Calculations on Co₇Ni₂ (space group #162) with DFT (r2SCAN) yield a lattice parameter a of 4.278 Å, a lattice parameter c of 6.062 Å, a density ρ of 9.160 g/cm³ and a mean nearest-neighbour distance of 2.461 Å.
Calculations on Ir₃Co₄ (space group #71) (at 6 gigapascals) with DFT (PBEsol) yield a lattice parameter a of 2.592 Å, a unit cell dimension b of 3.519 Å, a lattice parameter c of 17.91 Å, a density ρ of 16.52 g/cm³, a mean nearest-neighbour distance of 2.511 Å and a minimum distance from Co to its nearest neighbors of 2.490 Å.
With r2SCAN+D3(BJ), we obtain for Pt5Se6Te4 (space group P-3m1) a lattice parameter a of 3.870 Å, a lattice parameter c of 25.64 Å, a density ρ of 9.783 g/cm³, a mean nearest-neighbour distance of 2.589 Å, a minimum distance from Se to its nearest neighbors of 2.546 Å and a longest Se bond length in the first coordination shell of 2.576 Å.
Calculations on Sc₃CuO (space group #63) (under uniaxial strain of +1% in the [100] direction) with DFT (r2SCAN) yield a lattice parameter a of 3.332 Å, a unit cell dimension b of 11.28 Å, a lattice parameter c of 8.644 Å, a density ρ of 4.386 g/cm³, a mean nearest-neighbour distance of 2.354 Å and a minimum distance from Sc to its nearest neighbors of 2.257 Å.